Simulation summary

- unsupported (001) nanosheet comprising 4 cationic layers of orthorhombic Pca21-HfO₂, polar axis c, with 1 × (OH⁻ added on the positive face and H⁺ added on the negative face) per 26 Å² cell: r²SCAN+rVV10 (remark: not checked against measurements) σ_surf along the 5.01 Å cell vector (tension-positive convention) 1.83 N/m, surface stress perpendicular to the 5.01 Å cell edge (tensile positive) -0.61 N/m, shear surface stress along the 5.01 Å cell edge (absolute value) 2.70 N/m